DFT results

Calculations on a Si atom (bonded to 3 O at 1.66 to 1.74 Å and 1 Ti at 2.78 Å; 1.2 Å from the defect's centre; 2.6 Å into the amorphous SiO2 from the electrode's outer plane) at an O vacancy (1.9 Å into the amorphous SiO2 from the electrode's outer plane) in a stack of sandwich of non-crystalline SiO2 between TiN(001) slabs (oxygen content raised by 1.7 atoms per nm²) with PBEsol ΔSCF on r2SCAN geometries (remark: atoms' shifts narrowly missed their lab check; one small model of the interface; the oxide's binding energies are probably too high) yield a core-level Si 2p binding energy (from the Fermi level, calibrated to one measured line) of 101.42 eV. Calculations on an added Si atom (bonded to 3 N at 1.78 to 1.86 Å and 2 O at 1.83 to 1.86 Å; in the electrode's outer plane that the polarization points towards) at Si on Ti's site (in the electrode's outer plane that the polarization points towards) in a stack of o-phase Hf0.5Zr0.5O2 MIM stack (TiN(111) electrodes, O excess of 5.6 atoms nm⁻²) with LAK ΔSCF on r2SCAN geometries (remark: atoms' shifts narrowly missed their lab check; one small model of the interface; the oxide has a head-to-head domain wall; the oxide's binding energies are probably too high) yield a core-level Si 2p binding energy (from the Fermi level, calibrated to one measured line) of 102.53 eV. Calculations on a Si atom (bonded to 4 O at 1.61 to 1.62 Å; 4.3 Å into the amorphous SiO2 from the electrode's outer plane) in a stack of pair of Pt(111) electrodes separated by amorphous SiO2 with LAK ΔSCF on r2SCAN geometries (remark: atoms' shifts narrowly missed their lab check; one small model of the interface; the stack has a lower, rebuilt form; the oxide's binding energies are probably too high) yield a core-level Si 2p binding energy (from the Fermi level, calibrated to one measured line) of 103.26 eV.